DFT results

According to GGA-PBEsol, PtCuAl2 (space group Fm-3m) has a heat of formation of -0.7 eV atom⁻¹.
At the r2SCAN+SOC level, Al3GaP3As (space group Pm, monoclinic) shows a heat of formation of -0.7 eV atom⁻¹.
At the GGA-PBEsol level, PbNa2GeS4 (space group I-42m, tetragonal) shows a heat of formation of -0.7 eV atom⁻¹.
According to r²SCAN, Mo2W4TiTa (space group P-4m2, tetragonal) has a heat of formation of -0.1 eV atom⁻¹.
At the PET-OMAD-S (machine-learned potential) level, Cd2Y (space group P6/mmm, hexagonal) shows a heat of formation of -0.4 eV atom⁻¹.
At the mBEEF level, Ga2TeSe (space group R3m, rhombohedral) (remark: doubtful: it includes the strain energy of another functional's geometry) shows a heat of formation of -0.5 eV atom⁻¹.
At the vdW-DF-cx level, Ga4HgSb4Te (space group R3m, rhombohedral) (remark: doubtful: it includes the strain energy of another functional's geometry) shows a heat of formation of -0.1 eV atom⁻¹.
At the OFR2 level, InPdSb (space group P4/nmm, tetragonal) shows a heat of formation of -0.3 eV atom⁻¹.